Calculated properties

ZrSi₂C₃ [#44] (-3.6% biaxial strain in the (100) plane, other dimensions held) was studied in HSE06, where its calculated bandgap energy equals 0.88 eV. SnS2 [R-3m] was studied in r²SCAN+D3(BJ), where its V/N equals 23.0 Å3/atom. Hf₂NbC₂N [#107] was studied in r2SCAN, where its V/N equals 11.8 Å3/atom. ZrCo3Al2 [P4/mmm] was studied in LDA, where its N(E) within ~0.2 eV of E_F equals 0.588 states/eV per atom.